Simulation summary

With DFT-HSE06, we obtain for Sr₂PdCuAs₂(11-20) (P-6m2) (d_slab = 4.2 Å) (remark: doubtful) a density of electronic states g(E) within roughly 0.2 eV on either side of the Fermi level of 0.441 states/eV per atom.
With r²SCAN+SOC, we obtain for the (100) surface of ZrCuGeAs (P4/nmm) (3.7 Å film) a density of electronic states g(E) within roughly 0.2 eV on either side of the Fermi level of 0.339 states/eV per atom.
With HSE03, we obtain for the (010) surface of RhPtGe2 (Pmn21) (11.1 Å film) a density of electronic states g(E) within roughly 0.2 eV on either side of the Fermi level of 0.467 states/eV per atom.
Calculations on YFe₄Ge₂(100) (P4₂/mnm) (d_slab = 3.6 Å) with DFT-HSE06 yield a density of electronic states g(E) within roughly 0.2 eV on either side of the Fermi level of 0.372 states/eV per atom, a spin polarization near the Fermi level of -19.66 % and a maximum local spin moment of 3.027 μ_B.
Calculations on CuAl₄(10-11) (R-3m) (d_slab = 12.1 Å) with MS-PBEl yield a density of electronic states g(E) within roughly 0.2 eV on either side of the Fermi level of 0.335 states/eV per atom.
With DFT-r2SCAN, we obtain for a (11-20) film of LaYCu2Si2 (about 8 Å thick (on the ordered crystal's own axes), with Ni for the outermost Cu) a density of electronic states g(E) within roughly 0.2 eV on either side of the Fermi level of 0.498 states/eV per atom.
Calculations on CeSF(001) (P4/nmm) (d_slab = 13.8 Å) with PBEsol+SOC yield a density of electronic states g(E) within roughly 0.2 eV on either side of the Fermi level of 2.239 states/eV per atom, a maximum local spin moment of 0.887 μ_B and a largest absolute orbital contribution to an atom's magnetic moment of 0.917 μ_B.
Calculations on the (001) surface of Zr5S2 (C2/c) (15.9 Å film) with DFT-r2SCAN yield a density of electronic states g(E) within roughly 0.2 eV on either side of the Fermi level of 0.738 states/eV per atom.
With WC, we obtain for Ag₂GaAl₆ (C2/m) a density of electronic states g(E) within roughly 0.2 eV on either side of the Fermi level of 0.351 states/eV per atom.
Calculations on MgAg₄Al₂(0001) (R-3m) (d_slab = 13.9 Å) with DFT-r2SCAN yield a density of electronic states g(E) within roughly 0.2 eV on either side of the Fermi level of 0.263 states/eV per atom.
Calculations on the (001) surface of MnAu2Ag6 (C2/m) (6.0 Å film) with DFT-PBEsol (remark: doubtful) yield a density of electronic states g(E) within roughly 0.2 eV on either side of the Fermi level of 0.436 states/eV per atom and a spin polarization near the Fermi level of -27.18 %.
Calculations on BaCaPt(100) (P4/nmm) (d_slab = 11.8 Å) with DFT-PBEsol yield a density of electronic states g(E) within roughly 0.2 eV on either side of the Fermi level of 0.522 states/eV per atom.
With DFT-HSE06, we obtain for Hf₂CrN₃(001) (Immm) (d_slab = 13.8 Å) a density of electronic states g(E) within roughly 0.2 eV on either side of the Fermi level of 0.186 states/eV per atom, a spin polarization near the Fermi level of 19.32 % and a maximum local spin moment of 2.898 μ_B.
With WC, we obtain for FeNi₂ (I4/mmm) a density of electronic states g(E) within roughly 0.2 eV on either side of the Fermi level of 0.823 states/eV per atom, a Fermi velocity averaged over the Fermi surface of 3.610 10⁵ m/s, a spin polarization near the Fermi level of -48.85 % and a maximum local spin moment of 2.534 μ_B.
With HISS, we obtain for CaV₂Ga₄(101) (I4/mmm) (d_slab = 12.1 Å) a density of electronic states g(E) within roughly 0.2 eV on either side of the Fermi level of 0.454 states/eV per atom.
Calculations on the (111) surface of Hf2Ru6C (Fm-3m) (9.1 Å film) with DFT-HSE06 yield a density of electronic states g(E) within roughly 0.2 eV on either side of the Fermi level of 0.667 states/eV per atom.